Calculated properties

## orthorhombic La3 Sb2 Sn1 (space group Immm)
r2SCAN+rVV10 results
La 5d projected DOS at the Fermi level (states/eV per La atom): 0.40
La 4f projected DOS at the Fermi level (states/eV per La atom): 0.085
Sn 5s projected DOS at the Fermi level (states/eV per Sn atom): 0.006
Sn 5p projected DOS at the Fermi level (states/eV per Sn atom): 1.32
Sb 5s projected DOS at the Fermi level (states/eV per Sb atom): 0.004
Sb 5p projected DOS at the Fermi level (states/eV per Sb atom): 0.26